{"formula": "rock-salt tin selenide", "sg": "Fm-3m", "case": "Sn-site W, 1 out of 16", "xc": "PBEsol", "remark": "doubtful: the moment doesn't fit the electron count, so bands are partly filled on this k-mesh", "total magnetic moment per cell [Bohr magnetons]": 2.445, "largest local magnetic moment (spin contribution) [Bohr magnetons]": 1.576}
{"formula": "Pd4Au3", "sg": "C2/m", "xc": "AM05", "DOS near EF (about ±0.4 eV) [states/eV per atom]": 1.153}
{"formula": "ZrTi2Sn2Se10", "case": "sheet", "xc": "r2SCAN", "E_vac − E_CBM [eV]": 5.43}
{"formula": "Ti2V3Fe", "sg": "R-3m", "case": "Ti-site W, 1 out of 8", "xc": "optB88-vdW", "DOS near EF (about ±0.4 eV) [states/eV per atom]": 0.882}
{"formula": "CrB-type tantalum monoboride", "case": "Ta-site Cd, 1 out of 14", "xc": "WC", "remark": "doubtful: it includes the strain energy of another functional's geometry", "substitution energy [eV]": 4.45}
{"formula": "SnSi6C4Ge3", "sg": "P1", "case": "Si-site In (site 1 of 6), 1 out of 18", "xc": "r²SCAN+SOC", "remark": "doubtful: it includes the strain energy of another functional's geometry", "substitution energy [eV]": -1.27}
{"formula": "UCuSb2", "sg": "P4/nmm", "case": "(100) surface, 12.9 Å film", "xc": "PBEsol", "γ_surf [J/m^2]": 1.13}
{"formula": "Mg2Ga2S2Se3", "case": "S-site Cl in a sheet, doped with 25% chlorine", "xc": "r²SCAN+D3(BJ)", "remark": "doubtful: the k-mesh, or the interpolation on it, may be too coarse", "WF [eV]": 4.13}